Calculated properties

r2SCAN predicts that Cu migration along the Ti-terminated Al(111)/TiN(111) coincidence interface (matched at 13:12 surface cells, rotated by 16.1°, TiN strained by -1.7% and -1.7%) (remark: this method missed its lab check; an idealized interface) has a migration barrier of the pair of substitutional Cu and a vacancy on Al sites (along [-101]) of 0.59 eV, a migration barrier of the pair of substitutional Cu and a vacancy on Al sites (along [1-21]) of 0.59 eV, a migration barrier of the Cu interstitial or interstitialcy (along [-101]) of 0.78 eV and a migration barrier of the Cu interstitial or interstitialcy (along [1-21]) of 0.78 eV.